Simulation summary

formula	space group	case	theory	remark	result
Li2Ni4As3P	Amm2, No. 38	-	DFT (PBEsol)	-	density of states within about 0.4 eV of the Fermi level 0.553 states/eV per atom; shear modulus (Hill average) 22.83 GPa; Young's modulus (Hill average) 63.60 GPa; highest zone-centre vibration of the computed cell 379.7 cm⁻¹; energy of mixing from LiNi2P2 and LiNi2As2 in the I4/mmm structure 6.079 meV/atom; Poisson's ratio (Hill average) 0.393
HfZrSn2Te8	I-4m2	-	r2SCAN+SOC	-	volume 35.2 Å³ per atom
Ti4MoIr3	I4/mmm, No. 139	-	PET-OMat-S (machine-learned potential)	-	bulk modulus 210 GPa
CsMgAuSe2	Cmme	-	DFT-LDA	doubtful: it includes the strain energy of another functional's geometry	formation energy -0.95 eV per atom
Ag2GaInO4	P-3m1, No. 164	-	DFT (PBEsol)	-	elastic constant C33 376.4 GPa; elastic constant C44 12.75 GPa; Poisson's ratio (Hill average) 0.378
AgCu2Al2	P3m1, No. 156	-	r2SCAN meta-GGA	-	density of states within about 0.2 eV of the Fermi level 0.234 states/eV per atom
InGaAt6	C2, No. 5	-	DFT-LDA	doubtful	electron effective mass 0.10 electron masses
V2MoCr	Fm-3m, No. 225	-	AM05	-	volume 13.0 Å³ per atom
BaSc2Ag3	P4/mmm, No. 123	-	PET-OMat-S (machine-learned potential)	-	lowest optical phonon at the zone centre (negative if imaginary) 49.71 cm⁻¹
CaYZn	I4mm, No. 107	-	HSE06 hybrid DFT	-	elastic Debye temperature 287.4 K
PtFe2Pd	P4/mmm, No. 123	-	r2SCAN meta-GGA	-	volume 13.8 Å³ per atom
Ca3CuSn2	P4/mmm	-	DFT (PBEsol)	without LO-TO splitting	highest zone-center phonon 189 cm⁻¹
Rb2NaGaI4	P2/m, No. 10	-	B3LYP	-	computed band gap 4.32 eV
ε1-copper germanide	-	+3% biaxial (010) strain at constant perpendicular cell length	DFT (PBEsol)	without LO-TO splitting	highest zone-center phonon 205 cm⁻¹
V3Fe5	R32, No. 155	-	r2SCAN meta-GGA	doubtful	lowest optical phonon at the zone centre (negative if imaginary) 146.8 cm⁻¹
Pb4SeS2Te	C2/m, No. 12	-	DFT (PBEsol)	doubtful	electron effective mass 0.12 electron masses